First-principles data

Calculations on BS3Y [P2_1/c, no. 14] with r²SCAN yield a magnetic moment per atom of 0.00 μB/atom.
Calculations on Hf3ScTe2 [C2/m, no. 12] with r2SCAN+rVV10 yield a magnetic moment per atom of 0.00 μB/atom.
Calculations on LaZn8Zr4 [P6/mmm, no. 191] with r²SCAN yield a magnetic moment per atom of 0.00 μB/atom.
With r²SCAN, we obtain for CdO6Pa2 [I4_1/amd, no. 141] a magnetic moment per atom of 0.00 μB/atom.
With r²SCAN, we obtain for tungsten trioxide [P6mm, no. 183] a magnetic moment per atom of 0.00 μB/atom.
With r2SCAN+U, we obtain for manganese(III) fluoride [I4/m, no. 87] a magnetic moment per atom of 1.00 μB/atom.
With GGA-PBEsol, we obtain for tugarinovite (molybdenum dioxide) a magnetic moment per atom of 0.00 μB/atom.
With r²SCAN, we obtain for AlB2Ir4RhY2 [P4/mbm, no. 127] a magnetic moment per atom of 0.00 μB/atom.